| Formula | Case | Method | Bond length H-Si (at the defect) [Å] | Bond length F-H (at the defect) [Å] |
|---|---|---|---|---|
| zircon-type ZrSiO4 | interstitial H paired with a substitutional F impurity at the O site, charge state 0, C1 symmetry | RPBE at r2SCAN's lattice | 1.467 | 2.050 |